compound; space group; system; functional; remark; binding energy (positive for attraction) [eV]
Cu; Fm-3m; Ru_Cu-H_i pair, 108-site supercell, 1.73 Å apart, sharing 4 host neighbours, H beside 5 Cu; r²SCAN; not checked against measurements; 0.311